{"formula": "a free-standing (101) film of 8 cation layers cut from polar orthorhombic (Pca21) Hf0.5Zr0.5O2", "case": "polar axis c, Hf and Zr in alternate planes, with 4 H2O taken up on each face per 37 Å² cell", "xc": "r2SCAN+rVV10", "remark": "this method missed its lab check; includes the effect of the field from its faces' net charge; it may have no barrier to the lower form; only metastable", "energy of adsorption on the initially bare film, per H2O (negative when energetically favoured) [eV]": -1.452}
{"formula": "slab model of the tetragonal HfO2 (110) surface (P42/nmc, free-standing, 4 cation layers)", "case": "indexed on a 3.6 × 3.6 × 5.2 Å cell, with 2 × (O replaced by 2 F) on each face per 26 Å² cell", "xc": "r2SCAN+rVV10", "remark": "not checked against measurements; the film left that phase as it relaxed, and what it became depends on the search; the bare film was held to its symmetry", "oxygen-to-fluorine substitution energy of the bare film per O replaced by 2 F (reactant HF, byproduct H2O, negative if favorable) [eV]": -3.351}
{"formula": "Pca2_1 ZrO2 (001) slab in vacuum (6 cation layers)", "case": "polar axis c, with 2 × (O added as a peroxide) on each face per 27 Å² cell, faces named by its polarization as cut", "xc": "r2SCAN on r2SCAN+rVV10 geometries", "remark": "not checked against measurements; the film left that phase as it relaxed, and what it became depends on the search; rough, as the bare film leaves this phase", "peroxide formation energy per added O, referenced to the clean slab and O2 (negative = exothermic) [eV]": 0.187}